Calculated properties

Formula & Case & Method & Remark & Result \\
\hline
zinc-blende indium monoarsenide & Mg dopant on an In site (Mg_In), N_defect = 1e20 cm^-3, charge state -1, free-carrier scattering omitted & HSE06 (partly with r2SCAN force constants) + T-matrix and Boltzmann transport & the same calculation in r2SCAN missed its lab check on dopants that give free carriers; the defect's scattering is probably a little low; the change in the bonds probably reaches beyond the atoms calculated & phonon heat conductivity at a temperature of 200 K 28.5 W/m-K; phonon heat conductivity at a temperature of 400 K 14.9 W/m-K; phonon heat conductivity at a temperature of 600 K 9.70 W/m-K \\
P substituting for Cu at the coincidence interface of Al-terminated θ-CuAl2(001) with two sheets of graphene & solute coverage of one atom per 1.08 nm², surface unit cells matched 3:20, relative rotation 15°, 3.5% and -0.4% strain on graphene & r2SCAN+rVV10 & the same calculation in r2SCAN missed its lab check; an idealized interface, with no sites tried inside the graphene & Rice-Wang embrittlement energy per solute atom, signed negative for embrittlers and positive for cohesion enhancers, solute ending up on the CuAl2 fracture surface -0.38 eV; areal change in work of separation caused by the solute (negative if embrittling), solute on the CuAl2 fracture surface -0.06 J m-2 \\
monoclinic (P21/c) Hf0.5Zr0.5O2 with La on 6.25% of the cation sites and compensating vacancies on 1.56% of the O sites & stress-free, one quasi-random Hf15Zr15La2O63 cell & LDA & not checked against measurements & ε∞ (mean) 5.13 \\
amorphous Al2O3 with a surface OH density of 7.2 nm⁻² & surface Al atom (bonded to 4 O; 3.4 Å below the adsorbate-free surface's top heavy atom) beside intact adsorbed MoF6, at a coverage of 0.90/nm² & r2SCAN+rVV10 & one small patch, and a learned potential made the glass; the surface is metastable, as it has a lower form; includes a rearrangement of the slab; at best metastable, as a reacted form is lower; a bond of the surface opens & shortest Al–O bond length 1.72 Å; largest bonded Al–O distance 1.88 Å \\
substitutional fluorine impurity (F_O) in amorphous In-Ga-Zn-O of composition In:Ga:Zn = 1:4:1 & oxygen site, original nearest neighbors: Ga 1.91 Å, Zn 1.92 Å, In 2.44 Å & HSE06 (relaxed in HSE06) & a learned potential made the glass; not checked against measurements; one site in one model & ΔE_rxn of O vacancy filling (½F2 reference, charge 0 → +1, EF = EC, negative when favored) -4.58 eV; ΔE_rxn of O vacancy filling (½F2 reference, charge +2 → +1, EF = EC, negative when favored) -4.41 eV \\
α-cristobalite SiO2(101) with 4.9 single silanols per nm² & ordered monolayer of the aminosilane C11H19NSi (O-H* + R-SiMe2(NMe2) → O-SiMe2R* + HNMe2, R = benzyl), 2.45 molecules per nm², 2 per cell & optB88-vdW on rev-vdW-DF2 geometries & this kind of calculation missed its lab check; such changes were mostly too negative & work function change upon coating (vacuum level shift, no band bending) -0.65 eV \\
Si adsorbed on free-standing single-layer 2H-MoS2 & - & rev-vdW-DF2 & not checked against measurements & binding energy of the free neutral atom to the sheet (positive if bound) 1.53 eV \\
reaction Co(tmeda)Cl* → Co(tmeda)* + Cl* on Co/Si-terminated CoSi(100) & tmeda: tetramethylethylenediamine & r2SCAN+rVV10//rev-vdW-DF2 & the same calculation in rev-vdW-DF2 missed its lab check; the slab's lower magnetic state isn't used; the top lies below the separated reactants or products & Ea from the adsorbed reactant 0.45 eV \\